First-principles data

r2SCAN meta-GGA predicts that P on Si's site with added H near the interface of HfO2/SiO2 on Si(001) (2.1 Å into the Si from interface 1, the upper (001) face of Si against SiO2) (remark: one site in one model; includes a wider rearrangement of the stack; not checked against measurements) has a binding energy (positive if bound) relative to interstitial H 6.5 Å into the Si (Fermi level at the VBM of Si) of 1.33 eV, a binding energy (positive if bound) relative to interstitial H 6.5 Å into the Si (Fermi level at mid-gap of Si) of 2.08 eV and a binding energy (positive if bound) relative to interstitial H 6.5 Å into the Si (Fermi level at the CBM of Si) of 2.12 eV.